Simulation summary

rhombohedral MnCo3Si4 in R3; DFT-LDA; density of states within about 0.4 eV of the Fermi level 0.754 states/eV per atom; largest spin moment on one atom 0.006 μB
monoclinic KNaTiO3 in C2/c, neutral K vacancy, 36-atom cell; DFT-LDA; net spin moment of the cell 0.994 μB; largest spin moment on one atom 0.092 μB
orthorhombic HfSnO4 in Cmmm; DFT (PBE) (remark: doubtful: it includes the strain energy of another functional's geometry); formation energy -2.47 eV per atom
ferroelectric LiNbO3 in R3c; DFT (PBEsol); computed band gap 3.47 eV; vs measured: band gap = 4.0 eV (approximate)